tetragonal V-Pd-Cu compound V$_{2}$PdCu (space group P4/mmm), neutral palladium on the vanadium site (Pd$_{V}$), 32-atom supercell, elemental reference states | GGA-PBEsol | formation energy: -0.14 eV
Zr3IrRhNiAl3 (space group P3), neutral Al vacancy, 27-atom cell, from the pure elements | PET-OMat-S (machine-learned potential) | formation energy: 2.42 eV
rhombohedral SrNiGe$_{2}$ (strontium nickel germanide) (space group R$\bar{3}$m), neutral strontium vacancy (VSr), 32-atom supercell, elemental reference states | HSE (remark: doubtful: it includes the strain energy of another functional's geometry) | formation energy: 2.85 eV
trigonal Ge$_{9}$Si$_{2}$C (space group P3m1), neutral germanium vacancy (VGe) (site 2 of 9), 48-atom supercell, elemental reference states | r2SCAN+rVV10 (remark: doubtful: it includes the strain energy of another functional's geometry) | formation energy: 3.14 eV
tetragonal La$_{3}$W$_{2}$N$_{6}$ (lanthanum tungsten nitride) (space group I4/mmm), neutral lanthanum vacancy (VLa) (9-fold site), 33-atom supercell, elemental reference states | GGA-PBEsol | formation energy: 3.85 eV
hexagonal Pd-Au-In compound Pd$_{5}$AuIn$_{3}$ (space group P6$_{3}$/mcm), neutral gold vacancy (VAu), 36-atom supercell, elemental reference states | MS-PBEl (remark: doubtful: it includes the strain energy of another functional's geometry) | formation energy: 0.99 eV
monoclinic Cd$_{8}$S$_{2}$Se$_{5}$Te (space group Cm), neutral selenium vacancy (VSe) (site 2 of 5), 32-atom supercell, elemental reference states | PET-OMat-S (machine-learned potential) | formation energy: 2.56 eV
orthorhombic CdZn$_{3}$S$_{3}$Se (space group Pma2), neutral zinc vacancy (VZn) (next to 3 S and 1 Se), 32-atom supercell, elemental reference states | r²SCAN | formation energy: 4.26 eV
trigonal PtSnTa$_{2}$Se$_{8}$ (platinum tin tantalum selenide) (space group P3m1), neutral selenium vacancy (VSe) (site 7 of 8), 36-atom supercell, elemental reference states | rev-vdW-DF2 | formation energy: 2.64 eV
CdZnGeO4 (space group Cm), neutral F interstitial, 28-atom cell, from the pure elements | r²SCAN | formation energy: -0.67 eV
orthorhombic Ga$_{2}$Al$_{2}$AsSb$_{3}$ (space group Pmm2), neutral aluminum vacancy (VAl), 32-atom supercell, elemental reference states | DFT-LDA (remark: doubtful: it includes the strain energy of another functional's geometry) | formation energy: 3.02 eV
Mg2Pd5Au5 (space group C2/m), neutral Au vacancy (next to 3 Au, 2 Mg and 7 Pd), 36-atom cell, from the pure elements | SCAN+rVV10 (remark: doubtful: it includes the strain energy of another functional's geometry) | formation energy: 1.73 eV